First-principles data

Calculations on V2H (P42/mnm) with r²SCANh yield a volume of 9.5 Å³ per atom.
With hybrid DFT (HSE06), we obtain for LuNbO4 (I41/amd) (remark: without LO-TO splitting) a highest zone-center phonon frequency of 933 cm⁻¹.
With hybrid DFT (HSE06), we obtain for LiY2TaO6 (P21/c) a volume of 12.0 Å³ per atom.
With GW (G0W0@r²SCAN), we obtain for Dy4Mg2HfZrO12 (P-1) (start: r²SCAN) (remark: 4f levels left out) a theoretical band gap of 7.00 eV.